[r2SCAN] CuGa2Ir2MgTi2 [P-4m2]: computed bandgap = 0.00 eV
[r2SCAN] AsBaNbO6 [P21/c]: average Bader volume per Ba atom = 25.3 Å^3, average Bader volume per Nb atom = 9.5 Å^3, average Bader volume per As atom = 7.6 Å^3, average Bader volume per O atom = 16.4 Å^3
[r2SCAN] CCo2GeLa2Sn [Cm]: density of states at the Fermi level = 0.56 per eV per atom
[r2SCAN] Sr5Zn6 [Cmmm]: maximum ρλ over the transport axes = 39.0 ×10⁻¹⁶ Ω m²
[r2SCAN] PtSnS [Pca21]: average Bader charge of Pt = -0.46 e, average Bader charge of Sn = 1.07 e, average Bader charge of S = -0.61 e
[r2SCAN] GaPdRh [I4mm]: electric field gradient V_zz at Ga = -1.16 ×10²¹ V/m², EFG asymmetry parameter η at the Ga site = 0.00, Ga quadrupolar coupling constant C_Q (absolute value) = 4.80 MHz, frequency of the uppermost Ga NQR line = 2.40 MHz
[r2SCAN] Au3Mg [I4/mmm]: average Bader volume per Mg atom = 5.6 Å^3, average Bader volume per Au atom = 21.1 Å^3
[r2SCAN] AlPd3Pt2 [Cmmm]: occupation n_4d per Pd atom = 9.3, centre of gravity of the occupied Pd 4d states with respect to the Fermi energy = -2.98 eV, occupation n_5d per Pt atom = 9.0, centre of gravity of the occupied Pt 5d states with respect to the Fermi energy = -3.11 eV, occupation n_3p per Al atom = 2.0, centre of gravity of the occupied Al 3p states with respect to the Fermi energy = -4.32 eV
[r2SCAN] CuPd4Pt3 [C2/m]: occupation n_4d per Pd atom = 9.2, centre of gravity of the occupied Pd 4d states with respect to the Fermi energy = -2.82 eV, occupation n_5d per Pt atom = 9.0, centre of gravity of the occupied Pt 5d states with respect to the Fermi energy = -3.10 eV, occupation n_3d per Cu atom = 9.7, centre of gravity of the occupied Cu 3d states with respect to the Fermi energy = -2.12 eV
[r2SCAN] gallium(III) arsenate (GaAsO4) [I41md]: E(VB) − E(VB−1) = 0.48 eV
[r2SCAN] Ga5MnSc [P4/mmm]: magnetic moment per atom = 0.00 μB per atom
[r2SCAN] CrAmOS2 [C2/m]: Cr–O nearest-neighbor distance = 1.96 Å, Am–O nearest-neighbor distance = 2.30 Å, Cr–S nearest-neighbor distance = 2.42 Å
[r2SCAN] Ta2V [Cmcm]: real dielectric function ε_1(633 nm) = 7.0, absorptive part ε_2 of the complex permittivity for 633 nm light = 36
[HSE06] silver antimony diselenide (AgSbSe2) [R-3m]: computed bandgap = 0.25 eV [experiment: AgSbSe2 (Fm-3m): band gap 0.58 eV (298 K)]
[r2SCAN] CdF6PdZn [P-31c]: computed bandgap = 2.38 eV
[r2SCAN] NiRu5Ta6 [Immm]: interband part of Im ε(ω) at a photon energy of 3 eV = 23, interband part of Im ε(ω) at a photon energy of 5 eV = 14